Calculated properties

When BaCe2FeS5 (space group I4/mcm) is calculated with DFT (r2SCAN), the shortest Fe–S bond length is 2.27 Å, the shortest Ce–S bond length is 2.81 Å and the shortest Ba–S bond length is 3.39 Å.